First-principles data

Cu on the Si site at the (011) twin boundary in MnP-type NiSi, boundary loaded with 1.51 solute atoms per nm² | PBEsol (remark: not checked against measurements; the solute's site lies off the boundary plane) | segregation energy at the most favorable site relative to the corresponding bulk NiSi site, negative if segregating 0.10 eV